Simulation summary

formula & space group & functional & remark & DOS within ~0.2 eV of E$_{F}$ [states/eV per atom] \\
\hline
orthorhombic SnSi$_{2}$ & Imma & DFT (PBE) & doubtful & 0.104 \\